Simulation summary

francium ruthenium fluoride FrRuF6 (space group R-3m, rhombohedral) by r2SCAN+D3(BJ) → maximum site-projected spin moment 1.839 μ_B
Zr6Ga2Al, (10-10) film, about 13 Å thick (on the ordered crystal's own axes), with Si for the outermost Ga by DFT (r2SCAN) → E_vac − E_F 3.64 eV
Ta-Nb-Fe compound Ta3Nb2Fe (space group Cmmm, orthorhombic), neutral Ta vacancy defect (Vac_Ta) (next to 4 Fe, 4 Nb and 6 Ta), supercell of 24 atoms by r2SCAN+rVV10 → DOS within ~0.4 eV of E_F 1.101 states/eV per atom, spin polarization ratio near the Fermi energy -0.27 %, total spin moment m_s of the cell 4.07 μ_B, maximum site-projected spin moment 2.320 μ_B
Au-Ga-Sn compound Au8Ga3Sn2 (space group C2/m, monoclinic), (100)-oriented surface, 6.7-Å-thick slab by DFT (r2SCAN) → mean NN distance 2.591 Å, z_max − z_min of the slab's atomic positions 4.713 Å, minimum distance between any two atoms 2.532 Å
CsMoTeO6 (space group P312, trigonal), (11-20)-oriented surface, 5.4-Å-thick slab by DFT (r2SCAN) → surface energy 0.31 J/m2
barium calcium platinum boride Ba2CaPt7B2 (space group C2/m, monoclinic), neutral B vacancy defect (Vac_B), supercell of 36 atoms by DFT (PBEsol) → DOS within ~0.4 eV of E_F 0.320 states/eV per atom
Ga6Te3SeS2 (space group Cm), sheet, 1 layer by rVV10 (remark: doubtful) → E_vac − E_CBM 3.97 eV
Ga4PAs2Sb (space group I-4, tetragonal) by SCAN (remark: doubtful: it includes the strain energy of another functional's geometry) → formation energy from the elements -0.31 eV per atom
Sc-Pd-Ga compound ScPd7Ga2 (space group I4/mmm, tetragonal), Li dopant on a Pd site (Li_Pd) (4-fold site), 14.3% Li doping by DFT (r2SCAN) → DOS within ~0.4 eV of E_F 0.315 states/eV per atom
calcium yttrium selenide CaY2Se4 (space group P2/m, monoclinic), I dopant on a Se site (I_Se) (5-fold site), 1 out of 16 by r2SCAN+rVV10 (remark: doubtful: it includes the strain energy of another functional's geometry) → substitution energy E_sub 1.26 eV
In2AsSb (space group P4/nmm) by HISS (remark: doubtful) → DOS within ~0.2 eV of E_F 0.281 states/eV per atom
fluorite-type PtSn2, Lu dopant on a Sn site (Lu_Sn), 1 out of 16 by r2SCAN+SOC → DOS within ~0.4 eV of E_F 0.322 states/eV per atom
Ti-Ru compound Ti3Ru (space group P4/mmm, tetragonal), (110)-oriented surface, 4.3-Å-thick slab by hybrid DFT (HSE06) → E_vac − E_F 4.09 eV
Ba-Bi compound BaBi5 (space group Immm, orthorhombic), (100)-oriented surface, 7.6-Å-thick slab by DFT (r2SCAN) (remark: doubtful: the cell's symmetry or starting geometry may have kept it from a lower structure) → surface energy 0.37 J/m2
nickel rhodium fluoride NiRhF6 (space group R-3, rhombohedral), Mg dopant on a Ni site (Mg_Ni), 1 out of 4 by DFT (PBEsol) → DOS within ~0.4 eV of E_F 0.668 states/eV per atom, spin polarization ratio near the Fermi energy -45.51 %, total spin moment m_s of the cell 9.961 μ_B, maximum site-projected spin moment 1.748 μ_B
In2AlP2As (space group P3m1, trigonal) by rMS-RPBEl → calculated largest E_g near the Fermi energy 0.891 eV, calculated energy gap between occupied and unoccupied states 0.891 eV
chromium silicide CrSi (space group P4/nmm, tetragonal), (110)-oriented surface, 10.6-Å-thick slab by DFT (r2SCAN) → mean NN distance 2.397 Å, z_max − z_min of the slab's atomic positions 8.744 Å, minimum distance between any two atoms 2.351 Å
Sr-Ag-Al compound SrAg2Al2 (space group Cmme, orthorhombic), Sn dopant on an Al site (Sn_Al) (4-fold site), 1 out of 12 by hybrid DFT (HSE06) → DOS within ~0.4 eV of E_F 0.394 states/eV per atom
beryllium copper tin selenide BeCu2SnSe4 (space group I-4, tetragonal), Ni dopant on a Cu site (Ni_Cu) (site 1 of 2), 1 out of 8 by TASK → total spin moment m_s of the cell 1 μ_B, maximum site-projected spin moment 0.905 μ_B
Nb-Pd-Zn compound NbPd14Zn (space group P4/mmm, tetragonal) by r2SCAN+D3(BJ)-ATM → DOS within ~0.4 eV of E_F 0.931 states/eV per atom
Hf2SnSe5Te (space group Cm, monoclinic), neutral Sn interstitial (Sn_i), supercell of 27 atoms by DFT (LDA) → calculated energy gap between occupied and unoccupied states 0.000 eV
sodium lead sulfide Na2Pb2S3 (space group C2/m, monoclinic) by hybrid DFT (HSE06) → V/N 28.9 A^3/atom
Hf-Rh-Ni compound HfRhNi4 (space group F-43m, cubic), Ag dopant on a Rh site (Ag_Rh), 1 out of 4 by AM05 → DOS within ~0.4 eV of E_F 1.200 states/eV per atom
wurtz-stannite Cu2ZnSiS4, Pt dopant on a Zn site (Pt_Zn), 1 out of 4 by DFT (PBEsol) → substitution energy E_sub 2.29 eV
scandium indium aluminum nitride Sc3In3AlN7 (space group R3m, rhombohedral), neutral Sc-on-In antisite defect (Sc_In) (site 2 of 3), 42-atom supercell, referenced to the pure elements by PET-MAD-S 1.6 (machine-learned potential) → ΔE_f -4.65 eV
Mg2Cd2S3Te (space group P3m1, trigonal), (11-20)-oriented surface, 8.4-Å-thick slab by DFT (PBEsol) → surface energy 0.35 J/m2
manganese zinc fluoride MnZnF4 (space group P21/c, monoclinic) by DFT (PBEsol) (remark: not the ground state) → minimum optical phonon frequency ω_min at the Γ point (imaginary modes negative) 57.09 cm^-1
potassium thallium gold telluride KTlAu2Te2 (space group P-3m1, trigonal), (11-20)-oriented surface, 11.6-Å-thick slab by r2SCAN+SOC → calculated min. direct gap 0.940 eV
dysprosium silver silicide DyAgSi (space group P-62m, hexagonal) by DFT (r2SCAN) → V/N 20.1 A^3/atom
ScZrRuFe (space group F-43m) by r2SCAN+SOC (remark: doubtful) → DOS within ~0.4 eV of E_F 0.802 states/eV per atom
Cu2CdGeSTe3 (space group Cm) by DFT (r2SCAN) → V/N 26.2 A^3/atom
YbRu2Ge2 (space group I4/mmm), neutral Ge vacancy, 25-atom cell, from the pure elements by AM05 (remark: doubtful: it includes the strain energy of another functional's geometry) → ΔE_f 3.96 eV